Simulation summary

amorphous MoO3 with 4.1 OH per nm² (a model of molybdenum's native oxide), (benzene)(1,3-cyclohexadiene)ruthenium adsorbed, 1.46 nm² cell by r2SCAN+rVV10 (remark: one patch of a glass that a learned potential made) → d(Ru_ads–O_surf), shortest 2.05 Å, maximum adsorption-induced Ru–C bond stretching in the molecule 10 %, Bader charge of the adsorbate 1.61 e
amorphous SiO2 surface with an OH density of 4.1 nm⁻², RuO4 adsorbed on a full inhibitor layer of acetic acid (bound by AcOH + OH* → C2H3O2* + H2O; 3.4 per nm²), less one molecule per cell,, supercell area of 1.45 nm² by r2SCAN+rVV10 (remark: one patch of a glass that a learned potential made; the slab has a lower form) → d(Ru_ads–O_surf), shortest 2.97 Å, height of the precursor's Ru relative to the undisturbed layer's topmost non-H atom -1.4 Å, Bader charge of the adsorbate -0.03 e